compound	space group	case	method	remark	result
SiCl$_{2}$F$_{2}$_ad → SiCl$_{2}$F_ad + F_ad on RhSi(011) (MnP-type, Si-terminated, axes b < a < c)	-	-	RPBE//rev-vdW-DF2	further bonds break past the saddle; the reactant is unbound in this method, so this means little	activation barrier from the adsorbed reactant 1.00 eV
amorphous InGaZnO_x (In/Ga/Zn molar ratio 2/2/1)	-	Ga atom (with a share of the trapped electrons; neighbours O at 1.83, 1.92 and 1.93 Å; nearest metal In at 2.58 Å; 2.47 Å from the defect) at interstitial H (charge -1; as a hydroxyl; nearest metals Zn at 2.4 Å, Ga at 2.5 Å, In at 2.5 Å, In at 3.0 Å and Ga at 3.2 Å)	LAK ΔSCF on r2SCAN geometries	not checked against measurements; a learned potential made the glass; it may ionize in a larger cell; metals trap two of the electrons, and in HSE06 such forms are almost never as stable as charge +1; without the cell's charged background, about 0.2 eV higher per unit of positive charge	core-level Ga 2p binding-energy shift (relative to its element's mean in the defect-free film) -0.74 eV
Si3N4 on the polar faces of Al0.25Ga0.75N	-	N atom (bonded to 2 Si at 1.64 to 1.65 Å with an angle of 151°; 3.8 Å from the defect's centre; 1.7 Å into the amorphous Si3N4 from the interface at the N face (000-1) of Al0.25Ga0.75N) at an N vacancy (charge -1; 1.4 Å into the amorphous Si3N4 from the interface at the N face (000-1) of Al0.25Ga0.75N) in a stack	PBEsol ΔSCF on HSE06 geometries	atoms' shifts narrowly missed their lab check; one small model of the interface; includes this model's interface dipole	core-level N 1s binding-energy shift (relative to the mean line inside the Al0.25Ga0.75N without the defect) -1.90 eV; initial-state part of the N 1s shift (relative to the mean line inside the Al0.25Ga0.75N without the defect) -2.18 eV; final-state (screening) part of the N 1s shift (relative to the mean line inside the Al0.25Ga0.75N without the defect) 0.28 eV
amorphous Ga$_{2}$O$_{3}$	-	O atom (bonded to 3 Ga; 3.04 Å from the defect) at an O vacancy holding one H (charge +1; as H on metal; the missing O was bonded to 3 Ga; nearest metals Ga at 1.8 Å, Ga at 1.9 Å, Ga at 2.4 Å, Ga at 3.3 Å and Ga at 3.6 Å)	DFT (r2SCAN)	not checked against measurements; a learned potential made the glass; without the cell's charged background, about 0.2 eV higher per unit of positive charge; with the core hole its sign may differ	initial-state O 1s binding-energy shift (relative to its element's mean in the defect-free film) 0.31 eV; initial-state O 1s binding-energy shift (relative to the same atom without the defect) 0.09 eV
noncentrosymmetric orthorhombic Pca2₁ polymorph of HfO$_{2}$	-	monodomain (111) film at a biaxial strain of -2%, Voigt axes set with 1 on the long axis and 3 on the polarization vector counted from the fluorite structure	DFT-PBEsol	not checked against measurements	elastic constant C44 95 GPa; elastic constant C55 102 GPa; elastic constant C66 144 GPa
gas-phase dissociation InMe2(AsH3)⁺ → InMe(AsH3)⁺ + CH3	-	-	ωB97M-V//ωB97X-D3(BJ)	not checked against measurements	dissociation energy at 0 K 2.80 eV
α-quartz SiO2	P3221	Pt migration by the interstitial mechanism, path: the lowest for long-range travel along one line, charge 0	hybrid DFT (HSE06)	a rival form or path lies close; not checked against measurements	migration volume (positive if pressure raises the barrier) -1.5 Å³; slope of the migration barrier with tensile biaxial strain in the (001) plane -7 meV/%; slope of the migration barrier with tensile strain under uniaxial stress along [100] (minimum over orientations) -19 meV/%; slope of the migration barrier with tensile strain under uniaxial stress along [100] (maximum over orientations) 13 meV/%
aqueous oxidation of the Si-Sb bond of SiH2(OH)-SbH2 (a cluster model of antimony-doped silicon) by H2O2	-	3 additional explicit water molecules, 1 M etchant, stepwise oxidation	PBE0-D3(BJ)/SMD//B3LYP-D4	this method missed its lab check; the change with temperature is unreliable	log10 of the Eyring rate per bond in s⁻¹ (80 °C, 1 mol/L of etchant) -0.3
fluorinated anatase TiO2(101), with 5.2 terminal F and 5.2 bridging F per nm²	-	etch step *TiF2 + HF(g) → *TiF2-F + H (on 1 F) (HF splitting its H-F bond), supercell cross-section 1.16 nm²	r2SCAN+rVV10	-	calculated gap of the thin slab with its surface states (before the step) 2.93 eV; calculated gap of the thin slab with its surface states (at the transition state) 2.92 eV
cubic Nb	Im$\bar{3}$m	Al on Nb's site at the top of the slip by 1/2[1-11] on (110)	DFT (r2SCAN)	not checked against measurements	segregation energy (on the site nearest the fault plane, negative if bound) -0.005 eV; change in the fault energy per 1% of sites (estimated for a dilute random solution) 3.7 mJ/m²
amorphous In-Zn oxide (In:Zn = 1:2)	-	O atom (bonded to 3 In and 1 Zn; 2.72 Å from the defect) at an O vacancy holding one H (charge -1; as H on metal; the missing O was bonded to 4 In; nearest metals In at 1.9 Å, In at 2.2 Å, In at 2.3 Å, In at 2.7 Å and Zn at 2.9 Å)	DFT (r2SCAN)	not checked against measurements; a learned potential made the glass; it may ionize in a larger cell; metals trap two of the electrons, and in HSE06 such forms are almost never as stable as charge +1; without the cell's charged background, about 0.2 eV higher per unit of positive charge; with the core hole its sign may differ	initial-state O 1s binding-energy shift (relative to its element's mean in the defect-free film) 0.09 eV; initial-state O 1s binding-energy shift (relative to the same atom without the defect) -0.10 eV
Si	-	Sn$_{\mathrm{Si}}$-H$_{\mathrm{i}}$ complex, net spin moment: 1 μB for charge 0, 0 μB for charge -1	hybrid DFT (HSE06)	one charge is never the lowest (negative U)	transition level above valence band (0/-1) 0.58 eV; transition level below conduction band (0/-1) 0.56 eV
Sc-doped monoclinic HfO$_{2}$ (P21/c) with Sc on 12.5% of cation sites and charge-compensating vacancies on 3.12% of O sites	-	stress-free, Hf$_{28}$Sc$_{4}$O$_{62}$ SQS supercell, one configuration	DFT (LDA)	not checked against measurements	shortest edge of the pseudocubic cell 5.068 Å; middle edge of the pseudocubic cell 5.119 Å; longest edge of the pseudocubic cell 5.217 Å
H-terminated InN(0001) apart from the reaction site	-	reaction In(CH3)3(g) + NH2* → NH(In(CH3)2)* + CH4(g) (exchange with a surface group; the two bonds swap partners) at a surface In atom, H coverage of 3/4 monolayer, adjacent In-H group, surface supercell of 1.30 nm²	r2SCAN+rVV10	the surface rearranged as it relaxed	In-N distance at the transition state (a bond that the reaction forms) 3.25 Å; C-H distance at the transition state (a bond that the reaction forms) 1.38 Å; In-C distance at the transition state (a bond that the reaction breaks) 2.45 Å; N-H distance at the transition state (a bond that the reaction breaks) 1.39 Å; lower bound on the transition state's imaginary frequency 1304 cm-1
breakup of the free negative ion RuI(CO)$_{4}$⁻ into Ru(CO)$_{4}$⁻ and I fragments	-	-	ωB97M-V//ωB97X-D3(BJ)	not checked against measurements	dissociation energy at 0 K 2.93 eV
Ir(111)-(2×2)-O (θ = 1/4, fcc sites)	-	C atom (bonded to 3 H and C; one of 2 alike) of intact adsorbed AlMe2(OiPr), adsorbed at an areal density of 0.98/nm²	r2SCAN ΔSCF on r2SCAN+rVV10 geometries	its lab check passed, but had no case like this; at best metastable, as a reacted form is lower	core-level C 1s binding energy (from the Fermi level, calibrated to one measured line) 283.78 eV